The (110) facet of B2 AgY (15.2 Å thick layer) was studied in WC (remark: doubtful: it includes the strain energy of another functional's geometry), where its γ_surf equals 1.11 J m-2.